Compound; Symmetry; Case; Theory; Remark; Result
bare NiAl(110); -; Ni atom (bonded to 4 C, and to 2 Ni and 2 Al of the surface) of intact adsorbed Ni(CO)4, coverage 1.08 per nm²; r2SCAN+rVV10; "partly dissociated, with a bond stretched by over 18%; at best metastable, as a reacted form is lower"; "shortest bond length Ni-C 1.80 Å; longest bond length Ni-C 2.14 Å; bond length Ni-Ni (to the surface) 2.51 Å; shortest bond length Ni-Al (to the surface) 2.67 Å; longest bond length Ni-Al (to the surface) 2.68 Å; height above the adsorbate-free surface's top heavy atom 1.9 Å"
t-ZrO2; -; molybdenum substitutional on zirconium (MoZr), Δμ_i = 0 for all elements, relative to the elemental phases; rev-vdW-DF2 with HSE06 band edges; not checked against measurements; "formation energy with Fermi level in mid gap 5.22 eV; most stable charge with Fermi level in mid gap 2 e"
Ag_Si at the (112)[1-10] STGB in C11b MoSi2; -; 1.22 solute atoms/nm²; PBEsol; not checked against measurements; segregation energy from the same sort of site in bulk MoSi2 (negative if bound) (most stable site) -0.89 eV
the gas-phase dissociative electron attachment e⁻ + Ni(OAc) → Ni + OAc⁻; -; -; PBE0-D3(BJ)//ωB97X-D3(BJ); not checked against measurements; thermochemical threshold energy at 0 K 0.72 eV
amorphous In-Ga-Zn oxide (In:Ga:Zn = 2:1:1); -; "Zn atom (bonded to 3 O; to 4 O without the defect; 2.26 Å from the defect) at an O vacancy (charge 0; the missing O was bonded to 2 In and 2 Zn; nearest metals In at 1.3 Å, In at 1.8 Å, Zn at 2.3 Å, Zn at 2.7 Å and Ga at 3.5 Å)"; LAK on r2SCAN geometries; "such values missed their lab check; a learned potential made the glass; includes a lasting rearrangement of the glass"; quadrupole coupling C_Q of ⁶⁷Zn 47.9 MHz
gaseous MoCl5⁻; -; triplet, anion of: molybdenum pentachloride; ωB97X-D3(BJ); -; "Hirshfeld charge on the Mo atom 0.51 e; least positive Hirshfeld charge on one Cl atom -0.39 e; most positive Hirshfeld charge on one Cl atom -0.24 e; Hirshfeld spin population on the Mo atom 1.63; lowest Hirshfeld spin population on one Cl atom 0.05; highest Hirshfeld spin population on one Cl atom 0.11"
amorphous In-Ga-Zn oxide (In:Ga:Zn = 1:1:2); -; "11 non-hydroxyl O atoms (those within 4 Å of the defect) at interstitial H (charge +1; as a hydroxyl; nearest metals Zn at 2.5 Å, Zn at 2.6 Å, In at 2.8 Å, Zn at 2.8 Å and Zn at 2.9 Å)"; r2SCAN; "not checked against measurements; a learned potential made the glass; without the cell's charged background, about 0.2 eV higher per unit of positive charge"; mean initial-state O 1s binding-energy shift (relative to the same atoms without the defect) 0.10 eV
MgF2 (110) surface; -; reaction Mg(NMe2)* + F* + HNMe2(g) → Mg(NMe2)2* + HF(g) at a top Mg atom (originally bonded to 5 F), A = 1.58 nm² per surface cell; rev-vdW-DF2//r2SCAN+rVV10; "not checked against measurements; a state may be metastable"; reaction energy of the ligand's uptake 2.66 eV
CH2CCH2 adsorbed on Ir(211); -; -; rev-vdW-DF2; -; "zero-point energy change on adsorption 0.09 eV; net Bader charge on the adsorbate -0.25 e; work function change on adsorption (one adsorbate per 1.09 nm²) -0.40 eV; highest harmonic wavenumber of the adsorbate 3079 cm-1"
cubic Ag; Fm-3m; suspended (111)-oriented film, 4.03 nm in thickness,, 17 monolayers, 300 K, transport along [1-21]; RPBE on rescaled r2SCAN geometries; not checked against measurements; "ballistic conductance per width 42.7 G₀/nm; ballistic conductance per cross-sectional area 0.801 ×10¹⁵ S/m²; ratio to the bulk's ballistic conductance per area 0.966; ratio to the bulk's conductivity (at the same constant relaxation time) 0.950"
Si3N4/GaN structure with polar interfaces; -; "Si atom (bonded to 3 N at 1.75 to 1.77 Å and 1 Si at 2.42 Å; 1.8 Å from the defect's centre; 2.2 Å into the amorphous Si3N4 from the interface at the Ga face (0001) of GaN) at an N vacancy (charge -1; 1.5 Å into the amorphous Si3N4 from the interface at the Ga face (0001) of GaN) in a stack"; HSE06 ΔSCF; "atoms' shifts narrowly missed their lab check; one small model of the interface; a bond of the stack has broken; the frozen core made Si's shifts 12% too large in test molecules"; core-level Si 2p binding-energy shift (relative to the mean line inside the amorphous Si3N4 without the defect) -1.22 eV
low-density non-crystalline InGaZnO4 (mass density 5.53 g/cm³); -; Zn atom (bonded to 4 O at 1.92 to 2.04 Å), quenched sample no. 7, free of defects; r2SCAN with semicore states; "such values missed their lab check; a learned potential made the glass"; quadrupole coupling C_Q of ⁶⁷Zn -9.3 MHz
bare Cu(111); -; N atom (bonded to C) of intact adsorbed CN, coverage 1.14 per nm²; r2SCAN ΔSCF on r2SCAN+rVV10 geometries; not checked against measurements; "core-level N 1s binding-energy shift (relative to N bonded to 3 H in gaseous NH3, after adding the adsorbate-free surface's work function) -4.21 eV; initial-state part of the N 1s shift (relative to N bonded to 3 H in gaseous NH3, after adding the adsorbate-free surface's work function) 0.82 eV; final-state (screening) part of the N 1s shift (relative to N bonded to 3 H in gaseous NH3, after adding the adsorbate-free surface's work function) -5.03 eV"
O vacancy in the near-interface region of SiO2 on polar-face GaN; -; 3.6 Å into amorphous SiO2 from interface 1 (Ga face, (0001), of GaN), site bonded to 2 Si, E_F at the GaN VBM, relative to O2 molecules; HSE06; "one site in one model; a nearby site is lower; a lower state of another sort isn't counted; not converged with the cell's size; not checked against measurements"; formation energy (charge +2) 1.26 eV
a-SiO2 slab with 4.1 surface OH per nm²; -; "reaction Mo(cht)(CO)3 → Mo(cht)(CO)2* + CO (Mo(cht)(CO)3 = tricarbonyl(cycloheptatriene)molybdenum) at a full inhibitor layer of (dimethylamino)trimethylsilane (bound by SiMe3(NMe2) + H* → SiC3H9* + C2H7N; 2.8 per nm²), less one molecule per cell,, slab cell with a surface area of 1.45 nm²"; ωB97M-V//r2SCAN+rVV10; "not checked against measurements; from a constrained structure, not a true saddle; one patch of a glass that a learned potential made; the slab has a lower form"; "transition-state energy (relative to the separated reactants) 1.03 eV; activation barrier (from the adsorbed state) 1.85 eV; shift of the transition-state energy by the inhibitor (inhibited less uninhibited surface, each at its best site) 0.68 eV"
free-standing (001) slab of polar orthorhombic (Pca21) HfO2 with 6 cation layers; -; c as the polar axis, O exchanged for F on the negative surface and F⁻ adsorbed on the positive surface, 3 of each per 1×2 cell of area 52 Å²; r2SCAN+rVV10; "not checked against measurements; it may have no barrier to the lower form; only metastable"; "mean cation Bader charge in cation layer 1 (counted from the polarization's positive face) 2.65 e; mean cation Bader charge in cation layer 2 (counted from the polarization's positive face) 2.66 e; mean cation Bader charge in cation layer 3 (counted from the polarization's positive face) 2.66 e; mean cation Bader charge in cation layer 4 (counted from the polarization's positive face) 2.66 e; mean cation Bader charge in cation layer 5 (counted from the polarization's positive face) 2.65 e; mean cation Bader charge in cation layer 6 (counted from the polarization's positive face) 2.64 e"
otherwise clean Si(001)-2×1, with one As atom as the first atom's partner in its dimer; -; reaction Cl* + H* → HCl(g) (recombinative desorption) at neighbouring atoms of two dimers in one row (Si-Cl and Si-H), 2.36 nm² cell; transition-state theory on rev-vdW-DF2//r2SCAN+rVV10; "r2SCAN+rVV10 missed its lab check on barriers; the saddle may be that of another motion"; "log10 of the rate constant of crossing the barrier in s⁻¹ (400 °C) -5.9; log10 of the rate constant of crossing the barrier in s⁻¹ (600 °C) -1.1; log10 of the rate constant of crossing the barrier in s⁻¹ (800 °C) 1.9; log10 of the rate constant of crossing the barrier in s⁻¹ (1000 °C) 3.9"
TiSi2(111) surface reaction SiH2Cl2* → SiH2Cl* + Cl* (C54 structure, Si-terminated slab, 17.6 at./nm² of preadsorbed Ti); -; lateral cell area: 1.36 nm²; rev-vdW-DF2; "this method missed its lab check on clean surfaces' barriers; the program warned about an electronic state; no saddle, as the path falls straight to the products; a reactant or product has no intact minimum; further bonds break past the saddle"; energy of the proposed path's top relative to the gas-phase reactant -0.57 eV
amorphous 5:1:6 indium-gallium-zinc oxide; -; "O atom (bonded to 4 In; 3.48 Å from the defect) at an O vacancy holding one H (charge -1; as H on metal; the missing O was bonded to 1 In, 1 Ga and 1 Zn; nearest metals Ga at 1.8 Å, Zn at 2.1 Å, In at 2.7 Å, In at 3.0 Å and Zn at 3.0 Å)"; r2SCAN; "not checked against measurements; a learned potential made the glass; it may ionize in a larger cell; metals trap two of the electrons, and in HSE06 such forms are almost never as stable as charge +1; includes a lasting rearrangement of the glass; without the cell's charged background, about 0.2 eV higher per unit of positive charge; with the core hole its sign may differ"; "initial-state O 1s binding-energy shift (relative to its element's mean in the defect-free film) -0.20 eV; initial-state O 1s binding-energy shift (relative to the same atom without the defect) -0.03 eV"
Ti-alloyed polar Pca2₁ ZrO2 with Ti on 6.25% of cation sites; -; (001) thin film under 0% biaxial strain, one quasirandom Zr30Ti2O64 supercell; LDA; not checked against measurements; "lattice constant a 5.201 Å; lattice constant b 4.995 Å; lattice constant c 5.014 Å"
two-dimensional GeSe monolayer with the SnS-type lattice; -; at +2% strain along the armchair axis with the other axis held, in a form with the polar displacement turned along the zigzag axis, on the polar form's lattice; LDA; not checked against measurements; energy relative to the polar form 44.40 meV per 4-atom cell
amorphous indium-zinc oxide (1:1 In:Zn); -; "Zn atom (bonded to 4 O; 3.98 Å from the defect) at an O vacancy (charge +2; the missing O was bonded to 1 In and 3 Zn; nearest metals Zn at 2.0 Å, Zn at 2.2 Å, Zn at 2.5 Å, In at 2.6 Å and Zn at 3.4 Å)"; r2SCAN; "not checked against measurements; a learned potential made the glass; without the cell's charged background, about 0.2 eV higher per unit of positive charge; with the core hole its sign may differ"; "initial-state Zn 1s binding-energy shift (relative to its element's mean in the defect-free film) 0.32 eV; initial-state Zn 1s binding-energy shift (relative to the same atom without the defect) 0.41 eV"
amorphous 5:1:3 indium-gallium-zinc oxide; -; "Zn atom (bonded to 4 O; 2.96 Å from the defect) at interstitial H (charge +1; as a hydroxyl; nearest metals Zn at 2.4 Å, In at 2.7 Å, Ga at 2.8 Å, In at 2.8 Å and Zn at 3.0 Å)"; LAK on r2SCAN geometries; "such values missed their lab check; a learned potential made the glass"; quadrupole coupling C_Q of ⁶⁷Zn 17.7 MHz
bare Ru(0001) versus methylated amorphous SiO2 (a model of SiOCH), with 2.8 Si-CH3 and 1.4 OH per nm²; -; "initial uptake of (benzene)(1,3-cyclohexadiene)ruthenium after the inhibitor acetylacetone (enol) (100 Pa; a full layer wherever it stays), precursor at 10 Pa"; transition-state theory on optB88-vdW//r2SCAN+rVV10 (no better than guessing on published processes); "r2SCAN+rVV10 missed its lab check on sticking probabilities; first steps on ideal surfaces, not a film's selectivity; one patch of a glass that a learned potential made; the limits are for a further step that takes 1 s or no time; the slab may have a lower form; this approach missed its lab check on selectivity; uptake on Ru(0001) may be too high; uptake on SiOCH may be too low"; "lower limit of log10 of the uptake rate on Ru(0001) over that on SiOCH (150 °C) 2.3; lower limit of log10 of the uptake rate on Ru(0001) over that on SiOCH (250 °C) 2.1; lower limit of log10 of the uptake rate on Ru(0001) over that on SiOCH (350 °C) 2.0; upper limit of log10 of the uptake rate on Ru(0001) over that on SiOCH (150 °C) 5.1; upper limit of log10 of the uptake rate on Ru(0001) over that on SiOCH (250 °C) 6.9; upper limit of log10 of the uptake rate on Ru(0001) over that on SiOCH (350 °C) 8.1"
gaseous NO2; -; name: nitrogen dioxide; ωB97M-V//ωB97X-D3(BJ); not checked against measurements; "vertical ionization energy 11.48 eV; adiabatic ionization energy 9.65 eV; vertical electron affinity 1.39 eV; anion vertical detachment energy 2.92 eV"
O substituting for N in a TiN(001)/monoclinic ZrO2(010)/TiN(001) stack; -; 4.2 angstrom beneath interface no. 1 within the electrode, bonding partners 6 Ti, 9.2×10¹³ per square centimetre; LAK; "one site in one model; only its sign was checked against measurements"; shift of the electron barrier (positive if the effective work function rises) 0.02 eV
an isolated pair of neutral Tc and Cs atoms; -; lowest electronic state found, relative to the separate atoms; scalar-relativistic r2SCAN; not checked against measurements; "interaction energy (0.35 Å apart) 8862.8 eV; interaction energy (0.4 Å apart) 6115.4 eV; interaction energy (0.45 Å apart) 4413.7 eV; interaction energy (0.5 Å apart) 3279.7 eV; interaction energy (0.6 Å apart) 1872.4 eV; interaction energy (0.7 Å apart) 1084.5 eV"
C; Fd-3m; Si on C's site next to interstitial C, charge -2, Cs symmetry, local vibrational mode: the highest of 2, mainly a stretch of C-C; r2SCAN; -; "harmonic wavenumber 1867 cm-1; harmonic wavenumber (¹³C in place of ¹²C at the defect's C) 1826 cm-1; harmonic wavenumber (¹³C in place of ¹²C at a C 1.32 Å from the defect's C) 1841 cm-1"
tetragonal Ta4N3; I4/mmm; vacancy-mediated migration of aluminum, ordered alloy, substitutional on Ta sites and paired with V_Ta, chemical-potential limits at the pure elements or where vacancies form spontaneously, no competing phases considered; r2SCAN; "this method missed its lab check; diffusion in real samples may be far faster"; "activation energy of diffusion with equilibrium vacancies (Ta-rich) 4.17 eV; activation energy of diffusion with equilibrium vacancies (N-rich) 3.88 eV"
thermal ALD TiAl film deposited on the Al-terminated (110) face of gamma-TiAl by pulsing Ti(CH3CH(CH3)O)4 first, AlI3 second and H2 third; -; doses: 10 Pa for 2 s then 100 Pa for 10 s then 100 Pa for 10 s, with 5 s purges; a mean-field microkinetic model on r2SCAN+rVV10//rev-vdW-DF2 (worse than guessing on published processes); "this model missed its lab check; the model has no sink for the precursor's carbon, so any that stays limits growth; saturation is unsure, as dense layers rebuild the surface; the slab's lower magnetic state isn't used; no growth of TiAl, with solid TiC favoured; that may be false, as this functional puts deposition too far uphill"; "net Al growth per cycle (100 °C) 0.00 atoms/nm²; net Ti growth per cycle (100 °C) 0.00 atoms/nm²; net Al growth per cycle (300 °C) -0.048 atoms/nm²; net Ti growth per cycle (300 °C) -0.049 atoms/nm²"
rutile SnO2; P42/mnm; tantalum-vacancy pair (TaSn–VSn), charge -3, atom: O with 1 Ta at 1.83 Å and 1 Sn at 1.99 Å, 1.8 Å from the defect; HSE06 ΔSCF on r2SCAN geometries; such values missed their lab check; core-level O 1s binding-energy shift (relative to the perfect crystal) -1.57 eV
gas-phase reaction GeMe3(NC4H8) → GeMe3 + NC4H8; -; NC4H8: pyrrolidino; a collision-limit estimate on CCSD(T)//PBE0-D3(BJ); not checked against measurements; "log10 of an upper bound on the high-pressure rate constant in s⁻¹ (200 °C) -16.0; log10 of an upper bound on the high-pressure rate constant in s⁻¹ (300 °C) -9.7; log10 of an upper bound on the high-pressure rate constant in s⁻¹ (400 °C) -5.3"